| Formula | Symmetry | Functional | Remark | Excess enthalpy over a mechanical mixture of Pc AgHgPS4 and Pc AgHgPSe4 [meV atom⁻¹] |
|---|---|---|---|---|
| Ag2Hg2P2Se3S5 | P1 | HSE06 hybrid DFT | doubtful: it includes the strain energy of another functional's geometry | 1.263 |